First-principles data

PET-OMat-S (machine-learned potential) run on V2Cu3Au (Pm) (remark: doubtful) finished: energy of mixing from VAu2 and VCu2 in the Cmcm structure = -6.498 meV/atom
DFT-r2SCAN run on VCuAu (Ama2) (remark: doubtful: it includes the strain energy of another functional's geometry) finished: energy of mixing from VAu2 and VCu2 in the Cmcm structure = 33.61 meV/atom